| Crystal | System | Method | Remark | Result |
|---|---|---|---|---|
| hexafluorobutadiene adsorbed on a free monolayer of WSe2 | coverage 0.66 per nm², intact | RPBE-D3//r2SCAN+rVV10 | not checked against measurements | binding energy to the surface (negative if bound) -0.35 eV |
| MoO$_2$Cl$_2$ on the clean rutile TiO$_2$(110) surface | molecularly adsorbed at 0.87 per nm² | HSE06-D3//r2SCAN+rVV10 | not checked against measurements; depends on the slab's thickness; at best metastable, as a reacted form is lower in r2SCAN+rVV10 | binding energy to the surface (negative if bound) -1.70 eV |
| Zn adatom on Cu(111) | - | r2SCAN+rVV10//rev-vdW-DF2 | the same calculation in rev-vdW-DF2 missed its lab check | ΔE$_{ads}$ (negative for stable adsorption) -1.52 eV; formation energy referenced to solid Zn 0.16 eV |
| hexafluorobutadiene adsorbed on bare Ge(100), with buckled dimers (p(2×2)) | molecularly adsorbed at 0.78 per nm² | rev-vdW-DF2//r2SCAN+rVV10 | the same calculation in r2SCAN+rVV10 missed its lab check | binding energy to the surface (negative if bound) -1.78 eV |
| atomic O adsorbed on hydroxylated rutile SnO2(110), with 4.7 terminal OH and 4.7 bridging OH per nm² | coverage 0.78 per nm² | r2SCAN+rVV10 | not checked against measurements; depends on the slab's thickness; at best metastable, as a reacted form is lower in r2SCAN+rVV10; a bond of the surface opens | binding energy to the surface (negative if bound) -1.41 eV; adsorption energy per half O$_2$ molecule consumed, free O$_2$ as reference 1.42 eV |
| CF$_3$COOH on H-covered Ru(0001) (θ_H = 1 ML, fcc hollows) | molecularly adsorbed at 0.99 per nm² | vdW-DF2 | not checked against measurements; at best metastable, as a reacted form is lower in r2SCAN+rVV10 | binding energy to the surface (negative if bound) -0.32 eV |
| adsorbed CF$_3$COOH on a dried amorphous SiO$_2$ surface having strained, exposed Si atoms and 1.4 free OH groups per nm² | molecularly adsorbed at 0.69 per nm² | r2SCAN+rVV10 | this method missed its lab check; one small patch, and a learned potential made the glass; the surface is metastable, as it has a lower form; at best metastable, as a reacted form is lower in r2SCAN+rVV10 | binding energy to the surface (negative if bound) -1.04 eV |
| CH3CH2CH3 adsorbed on Si-terminated TiSi(210) (axes b < c < a) | - | RPBE//rev-vdW-DF2 | the same calculation in rev-vdW-DF2 missed its lab check | ΔE$_{ads}$ (negative for stable adsorption) 0.16 eV; E$_{form}$ using CH$_4$ gas and H$_2$ gas as references 1.76 eV |
| atomic F adsorbed on fluorinated α-Al2O3(0001), with 5.1 terminal F and 5.1 bridging F per nm² | 0.73/nm² coverage | ωB97M-V//r2SCAN+rVV10 | not checked against measurements; a bond of the surface opens | binding energy to the surface (negative if bound) -0.87 eV; adsorption energy per half F$_2$ molecule consumed, free F$_2$ as reference -0.05 eV |
| MeCpH adsorbed on Sc/Si-terminated ScSi(010) (axes c < a < b) | MeCpH: 1-methylcyclopentadiene | rev-vdW-DF2 | this method missed its lab check | ΔE$_{ads}$ (negative for stable adsorption) -1.50 eV; E$_{form}$ using CH$_4$ gas and H$_2$ gas as references 4.98 eV |
| CHF$_3$ adsorbed on the clean W(110) surface | molecularly adsorbed at 0.88 per nm² | r2SCAN+rVV10 | this method missed its lab check | binding energy to the surface (negative if bound) -0.26 eV |
| O$_3$ adsorption complex on hydroxylated wz-ZnO(10$\bar{1}$0) (3.0 terminal OH/nm², 3.0 bridging OH/nm², 3.0 H$_2$O/nm²) | molecularly adsorbed at 0.75 per nm² | r2SCAN+rVV10 | not checked against measurements; the gap nearly closes, so it's sensitive to the cell and method | binding energy to the surface (negative if bound) -0.46 eV |
| fluorinated m-ZrO$_2$($\bar{1}$11) (18.0 F/nm²) with adsorbed HBr | molecularly adsorbed at 0.75 per nm² | RPBE-D3//r2SCAN+rVV10 | not checked against measurements; the surface is metastable, as it has a lower form | binding energy to the surface (negative if bound) -0.16 eV |
| SiClF$_3$ adsorbed on the (111) facet of CoSi$_2$ with Si as the terminating layer | - | r2SCAN+rVV10//rev-vdW-DF2 | the same calculation in rev-vdW-DF2 missed its lab check | ΔE$_{ads}$ (negative for stable adsorption) -0.29 eV; ΔE$_{form}$ (ref. HF(g), SiH$_4$(g), HCl(g), H$_2$(g)) -5.27 eV |
| SiBr3I adsorbed on Si-terminated ZrSi2(021) (axes c < a < b) | - | rev-vdW-DF2 | this method missed its lab check | ΔE$_{ads}$ (negative for stable adsorption) -0.77 eV; ΔE$_{form}$ (ref. HBr(g), SiH$_4$(g), HI(g), H$_2$(g)) -3.68 eV |
| adsorbed H$_2$ on the silicon-terminated (210) surface of HfSi (indexed with b < c < a) | - | r2SCAN+rVV10//rev-vdW-DF2 | the same calculation in rev-vdW-DF2 missed its lab check | ΔE$_{ads}$ (negative for stable adsorption) -0.44 eV |
| AlMe3 adsorbed on a free monolayer of h-BN | molecularly adsorbed at 0.74 per nm² | ωB97M-V//r2SCAN+rVV10 | not checked against measurements; counts from the monomer, though the vapour can be largely dimers | binding energy to the surface (negative if bound) -0.68 eV |
| SiH$_4$ adsorbed at the bare (001) face of β-Mo$_2$N | molecularly adsorbed at 0.69 per nm² | rev-vdW-DF2 | the same calculation in r2SCAN+rVV10 missed its lab check; the surface is metastable, as it has a lower form; at best metastable, as a reacted form is lower in r2SCAN+rVV10 | binding energy to the surface (negative if bound) -0.97 eV |
| SiH2Cl2 adsorbed on Si-terminated PtSi(011) (axes b < a < c) | - | rev-vdW-DF2 | this method missed its lab check | ΔE$_{ads}$ (negative for stable adsorption) -0.36 eV; energy of formation from HCl(g), SiH$_4$(g) and H$_2$(g) -1.95 eV |
| fluorinated m-HfO$_2$($\bar{1}$11) (18.3 F/nm²) with adsorbed C$_2$H$_6$ | molecularly adsorbed at 0.76 per nm² | r2SCAN+rVV10 | not checked against measurements; the surface is metastable, as it has a lower form | binding energy to the surface (negative if bound) -0.27 eV |
| SiH4 adsorbed on Si(100)-(2×1), with one Br on each dimer atom | coverage 0.85 per nm², intact | r2SCAN+rVV10 | not checked against measurements | binding energy to the surface (negative if bound) -0.15 eV |
| atomic F adsorbed on Ni/Si-terminated NiSi(010) (axes b < a < c) | - | rev-vdW-DF2 | this method missed its lab check | ΔE$_{ads}$ (negative for stable adsorption) -5.47 eV; E$_{form}$ using HF gas and H$_2$ gas as references -1.58 eV |
| Al(N(CH$_3$)$_2$)Br$_2$ adsorbate on Al$_3$Ta(110) with Al termination | - | RPBE//rev-vdW-DF2 | the same calculation in rev-vdW-DF2 missed its lab check | ΔE$_{ads}$ (negative for stable adsorption) -1.55 eV; formation energy w.r.t. Al(s) + HBr(g) + CH$_4$(g) + NH$_3$(g) + H$_2$(g) -1.53 eV |
| atomic N adsorbed on bare C54-TiSi2(001) | 0.64/nm² coverage | RPA@PBEsol//r2SCAN+rVV10 | not checked against measurements; the thin slab distorts; the surface is metastable, as it has a lower form | binding energy to the surface (negative if bound) -6.38 eV |